Calculated properties

r2SCAN and r2SCAN+rVV10 gives RbPrTe4 (space group P4/nbm) a static dielectric constant κ of 11.2.